DFT results

With DFT-PBEsol, we obtain for CaCu2GeSe4 [I-42m] (remark: doubtful: two programs disagree under PBEsol) a polycrystalline transverse sound velocity of 1.396 km/s and a Debye temperature from elastic constants of 164.8 K.
With MACE-MPA-0+D3(BJ) (machine-learned potential), we obtain for MgZnBiSbN4 [Pc] (remark: doubtful: it relaxed to a cell whose proportions differ from the given one's by over 8%) a polycrystalline transverse sound velocity of 2.311 km/s and a Debye temperature from elastic constants of 315.5 K.